1. Sc4Ir7Si6 in No. 229: r2SCAN electrons per atom (filled shells, Sc 3d) 1.8, band centre from the Fermi level (filled shells, Sc 3d) -2.92 eV, electrons per atom (filled shells, Ir 5d) 8.1, band centre from the Fermi level (filled shells, Ir 5d) -3.24 eV, electrons per atom (filled shells, Si 3p) 2.9, band centre from the Fermi level (filled shells, Si 3p) -3.92 eV
2. RbCu2VS4 in No. 40: r²SCAN shifted to the HSE06 gap refractive index at 589 nm (along a) 2.72, refractive index at 589 nm (along b) 2.71, refractive index at 589 nm (along c) 2.94
3. TiTaPd4 in No. 123: r2SCAN plasma frequency 3.99 eV, rms Fermi velocity 5.38 ×10⁵ m/s, resistivity times mean free path 17.3 ×10⁻¹⁶ Ω m², lowest plasma frequency 3.27 eV, highest plasma frequency 4.30 eV, resistivity times mean free path along best axis 14.7 ×10⁻¹⁶ Ω m²
4. Na2NdYSe4 in No. 10: r²SCAN+rVV10 electron density of states mass 0.97 m_e, effective density of conduction states at 300 K 2.4e+19 per cm³, distance to the next conduction band 0.03 eV, hole mass 1.0 m_e, hole density of states mass 1.8 m_e, effective density of valence states at 300 K 6e+19 per cm³